Computed values

| Crystal | Space group | Method | Result |
|---|---|---|---|
| ZnFe5B2 | I4/mcm | r2SCAN | bulk modulus 185 GPa |
| TmNa3Si2O7 | P6_3 | r2SCAN | bulk modulus 79 GPa |
| CuN2AsF6 | P2_12_12_1 | r2SCAN | computed least direct gap 2.90 eV; computed band gap with spin-orbit coupling 2.85 eV |
| AuBiO3 | Pbcm | HSE06 | computed least direct gap 2.30 eV; computed band gap with spin-orbit coupling 1.86 eV; density 10.06 g/cm³; energy above competing phases 2 meV/atom |